[HSE06] beta-Si3N4, phosphorus–phosphorus complex (P_Si–P_Si), charge -1, spin 1/2, about C1 symmetry, nucleus: P with 2 N at 1.73 to 1.76 Å, part of the defect and with the most spin (remark: this charge is never the stable one): net spin on the atom (in its Voronoi cell) = 0.577 electrons, net s spin on the atom (in its PAW sphere) = 0.022 electrons, net p spin on the atom (in its PAW sphere) = 0.355 electrons, net d spin on the atom (in its PAW sphere) = 0.012 electrons
[r²SCAN-D4//ωB97X-D3(BJ)] gas-phase dissociative ionization e⁻ + AlMe(vinyl) → Al(vinyl)⁺ + CH3 + 2 e⁻ (remark: not checked against measurements): thermochemical threshold energy at 0 K = 9.58 eV
[r²SCAN with semicore states] melt-quenched amorphous InGaZnO4 (quench rate 270 K/ps), Zn atom (bonded to 4 O at 1.92 to 2.15 Å), melt-quench model no. 5, without defects (remark: such values missed their lab check; a learned potential made the glass): quadrupole coupling C_Q of ⁶⁷Zn = 13.2 MHz
[LDA] (La, Ta) co-doped monoclinic HfO2 (P21/c) with 6.25% La and 6.25% Ta on the cation sites, polar-phase (001) in-plane lattice, ε_∥ = -2%, this phase in its lowest-energy epitaxial orientation, single quasirandom Hf28La2Ta2O64 supercell (remark: not checked against measurements): shortest edge of the pseudocubic cell = 4.917 Å, middle edge of the pseudocubic cell = 5.099 Å, longest edge of the pseudocubic cell = 5.316 Å
[r²SCAN on r²SCAN+rVV10 geometries] Mo(110), with half a layer of O in threefold hollows (2×1), surface Mo atom (bonded to O and 10 Mo, and to 2 C of the adsorbate; 1.0 Å below the adsorbate-free surface's top heavy atom) beside intact adsorbed (benzene)(1,3-cyclohexadiene)ruthenium, coverage 0.89 per nm² (remark: partly dissociated, with a bond stretched by over 18%; at best metastable, as a reacted form is lower): Bader charge of Mo (ground state) = 0.57 e, Bader charge of Mo (with the core hole, counting its charge) = 0.11 e
[CCSD(T)//ωB97X-D3(BJ)] dissociation of an isolated AlCl2Br molecule into AlCl2 and Br⁻ upon capture of a free electron (remark: not checked against measurements): thermochemical threshold energy at 0 K = 0.99 eV
[r²SCAN+rVV10] 180° domain wall of (010) orientation in Hf0.5Zr0.5O2 in its polar orthorhombic Pca2_1 structure, with the tetragonal pattern kept and the polar layers shifted by half a cell, cations ordered in planes that alternate along c, at +2% biaxial strain across the polar axis (remark: not checked against measurements): calculated band gap (of a single domain, on the supercell's k-mesh) = 4.49 eV, calculated band gap (with the walls, on the supercell's k-mesh) = 4.48 eV, valence band edge relative to a single domain's = 0.02 eV, conduction band edge relative to a single domain's = 0.01 eV
[rev-vdW-DF2] *CH3C + *O → *CH2C + *OH on W(110) (remark: this method missed its lab check): activation barrier from the separately adsorbed reactants = 1.70 eV
[PBEsol] Ti4P3 in No. 220, crystal structure from r2SCAN: product ρλ of resistivity and mean free path (constant mean free path) = 16.3 ×10⁻¹⁶ Ω m²
[r²SCAN+rVV10//rev-vdW-DF2] reaction Ru(EtCp)(dmpd)* → Ru(EtCp)* + dmpd* on Ru(0001), dmpd: 2,4-dimethylpentadienyl (remark: the same calculation in rev-vdW-DF2 missed its lab check; an adsorbed state has a lower form, perhaps behind a barrier; only an estimate, as no saddle converged): activation barrier from the adsorbed reactant = 0.83 eV
[HSE06] zinc-blende SiGe in F-43m, Ga on Si's site next to interstitial H, an ordered alloy, in its lowest form at each charge (remark: the pair may not be bound; a charge isn't stable at this strain; not checked against measurements): change in formation energy at -2% biaxial strain in the (001) plane in the most favourable orientation (charge -2, Fermi level at the valence band top) = -132 meV, change in formation energy at +2% biaxial strain in the (001) plane in the most favourable orientation (charge -2, Fermi level at the valence band top) = -452 meV, change in formation energy at +1% strain under uniaxial stress along [110] in the most favourable orientation (charge -2, Fermi level at the valence band top) = -113 meV
[ωB97M-V//ωB97X-D3(BJ)] gas-phase reaction e + C2F5COF → CF2CF2CFO⁺ + F + 2e with rearrangement of the fragment ion, parent molecule: pentafluoropropionyl fluoride: thermochemical threshold energy at 0 K = 14.06 eV
[transition-state theory on rev-vdW-DF2//r²SCAN+rVV10] clean Si(001)-(2×1) surface, ε_xx = ε_yy = +3.0%, reaction P (adatom) + Si (top layer) → P (top layer) + Si (adatom) (an adatom's exchange into the top layer), surface cell area 2.51 nm² (remark: not checked against measurements; a bare dimer is flat rather than buckled in some state; a structure isn't fully relaxed; its electronic state is in doubt; on this stretched face a flat dimer may be lower): log10 of the rate constant of crossing the barrier in s⁻¹ (400 °C) = 6.0, log10 of the rate constant of crossing the barrier in s⁻¹ (600 °C) = 7.7, log10 of the rate constant of crossing the barrier in s⁻¹ (800 °C) = 8.7, log10 of the rate constant of crossing the barrier in s⁻¹ (1000 °C) = 9.4
[r²SCAN ΔSCF] ZB GaAs, silicon–vacancy complex (Si_As–v_As), charge +2, atom: As with 4 Ga at 2.39 to 2.50 Å, 4.0 Å from the defect (remark: such values missed their lab check; one k-point can split like atoms by about 0.3 eV): core-level As 3d binding-energy shift (relative to the perfect crystal) = 0.61 eV, initial-state part of the As 3d shift (relative to the perfect crystal) = 0.63 eV, final-state (screening) part of the As 3d shift (relative to the perfect crystal) = -0.02 eV
[ωB97X-D3(BJ)] gaseous In(vinyl)2⁻, singlet, anion of: divinylindium: Hirshfeld charge on the In atom = -0.07 e, Hirshfeld charge on each vinyl ligand = -0.46 e
[r²SCAN] bixbyite In2O3 in No. 206, aluminum at the indium position, In sublattice position coordinated by 6 O atoms, mean separation 2.19 Å, total spin magnetization 1 μB (charge state +1), 0 μB (charge state 0), metastable state of the 0 defect (remark: the host also self-traps holes; from an extrapolated curve; such barriers missed their lab check, and real ones can be far lower): classical capture barrier from the configuration-coordinate curves (hole capture at charge 0) = 0.15 eV, Marcus capture barrier (hole capture at charge 0) = 0.20 eV
[LAK ΔSCF on r²SCAN geometries] amorphous Ga-Zn-O with Ga:Zn = 1:2, Ga atom (neighbours O at 1.92, 1.93, 1.95 and 1.97 Å; H at 1.68 Å; nearest metal Zn at 2.96 Å; 1.68 Å from the defect) at an O vacancy holding one H (charge +1; as H on metal; the missing O was bonded to 1 Ga and 3 Zn; nearest metals Ga at 1.8 Å, Zn at 1.9 Å, Zn at 2.4 Å, Zn at 3.0 Å and Zn at 3.2 Å) (remark: not checked against measurements; a learned potential made the glass; without the cell's charged background, about 0.2 eV higher per unit of positive charge): core-level Ga 2p binding-energy shift (relative to its element's mean in the defect-free film) = 0.00 eV
[r²SCAN+SOC + Boltzmann transport with a constant mean free path] alpha-PdBi2 in No. 12, r²SCAN geometry, b < c < a setting (remark: the same calculation in r2SCAN missed its lab check): ordinary weak-field Hall coefficient at 295 K (negative if electron-like) (averaged over directions) = -0.778 ×10⁻¹⁰ m³/C
[r²SCAN] polar Pca2₁ Hf0.5Zr0.5O2 containing Ca on 3.12% of cation sites together with compensating O-site vacancies on 1.56% of O sites, (001) film, +2% biaxial strain, Zr16Hf15CaO63 SQS cell, homogeneous polarization switching with polar and spacer layers interchanged (remark: the same calculation in r2SCAN+rVV10 missed its lab check; real films switch at far lower fields): intrinsic coercive field from the path's steepest slope (forward) = 25.0 MV/cm, intrinsic coercive field from the path's steepest slope (backward) = 25.3 MV/cm
[transition-state theory on optB88-vdW//r²SCAN+rVV10] amorphous SiO2 with 4.1 OH per nm², reaction Ru(tmm)(CO)3 → Ru(tmm)(CO)2* + CO (Ru(tmm)(CO)3 = tricarbonyl(trimethylenemethane)ruthenium) at a full inhibitor layer of methanesulfonic acid (bound by MeSO3H + OH* → CH3SO3* + H2O; 3.4 per nm²), 1.45 nm² cell, gas at 10 Pa (remark: not checked against measurements; from a constrained structure, not a true saddle; one patch of a glass that a learned potential made; the constraint may raise the top; the slab has a lower form; with estimated vibrations): log10 of the rate constant of the reaction from the adsorbed state in s⁻¹ (250 °C) = -18.6
[ωB97M-V//ωB97X-D3(BJ)] gaseous ZrCl2, name: zirconium dichloride: change in the anion's energy on relaxing from the neutral's geometry = -0.15 eV
[r²SCAN-D4//ωB97X-D3(BJ)] the gas-phase dissociative electron attachment e⁻ + HfCl2(NEtMe) → HfCl(NEtMe)⁻ + Cl (remark: not checked against measurements): thermochemical threshold energy at 0 K = 4.87 eV
[optB88-vdW//rev-vdW-DF2] surface reaction SiH4(ads) → SiH3(ads) + H(ads) on CoSi(100) (Co/Si termination, Co precoverage 20.5 nm⁻²), 1.17 nm² surface supercell (remark: the same calculation in rev-vdW-DF2 missed its lab check on clean surfaces' barriers; an adsorbed state may be short-lived; the barrier may be too low, as DFT didn't follow the whole path): reverse activation barrier from the separately adsorbed products = 0.92 eV
[HSE06 ΔSCF on r²SCAN geometries] a-InGaZnO (In:Ga:Zn = 1:2:1), random atom, pristine (remark: not checked against measurements; a learned potential made the glass): core-level In 3d binding-energy shift (relative to its element's mean in the defect-free film, highest of 8 sites) = 0.62 eV, scatter (1σ) of the core-level In 3d binding-energy shift (over 8 sites) = 0.37 eV, core-level In 3d binding-energy shift (relative to its element's mean in the defect-free film, mean over the 5 sites where it's bonded to 5 O) = 0.26 eV, core-level In 3d binding-energy shift (relative to its element's mean in the defect-free film, mean over the 3 sites where it's bonded to 6 O) = -0.28 eV, core-level O 1s binding-energy shift (relative to its element's mean in the defect-free film, mean over 32 sites) = 0.06 eV, core-level O 1s binding-energy shift (relative to its element's mean in the defect-free film, lowest of 32 sites) = -0.86 eV